{"compound": "amorphous InGaZnO4", "system": "one Ne atom, at one cell's bottleneck, in a ring of 2 Ga, 2 In, 1 Zn and 5 O atoms, centred 1.46 Å from the nearest atom of the undisturbed glass, closest contact Ne to O 2.22 Å, at the transition state", "method": "r2SCAN+rVV10", "remark": "a learned potential made the glass; bonds of the glass change; the top is approximate, as no saddle converged", "Bader charge on Ne [e]": -0.06, "greatest distance moved by any atom of the glass [Å]": 1.02, "strain energy of the glass network [eV]": 1.25}
{"compound": "amorphous-phase Sc2O3", "system": "one Ne atom, at one cell's bottleneck, in a ring of 4 Sc and 4 O atoms, centred 1.54 Å from the nearest atom of the undisturbed glass, closest contact Ne to Sc 2.23 Å, at the transition state", "method": "r2SCAN+rVV10", "remark": "a learned potential made the glass; bonds of the glass change", "Bader charge on Ne [e]": -0.08, "greatest distance moved by any atom of the glass [Å]": 1.33, "strain energy of the glass network [eV]": 1.07}
{"compound": "amorphous-phase Ta2O5", "system": "one Ne atom, energetically preferred site in one glass model, centered 2.55 Å from the nearest atom of the unperturbed network, closest approach Ne–O at 2.63 Å, guest at rest", "method": "r2SCAN+rVV10", "remark": "a learned potential made the glass", "Bader charge on Ne [e]": -0.03, "greatest distance moved by any atom of the glass [Å]": 0.11, "strain energy of the glass network [eV]": 0.02}
{"compound": "amorphous Zr2Al2O7", "system": "one Ne atom, at one cell's bottleneck, in a ring of 4 Al, 2 Zr and 6 O atoms, centred 1.69 Å from the nearest atom of the undisturbed glass, closest contact Ne to O 2.23 Å, at the transition state", "method": "r2SCAN+rVV10", "remark": "a learned potential made the glass; bonds of the glass change", "Bader charge on Ne [e]": -0.07, "greatest distance moved by any atom of the glass [Å]": 1.16, "strain energy of the glass network [eV]": 1.39, "residual strain energy after gas removal [eV]": 0.21}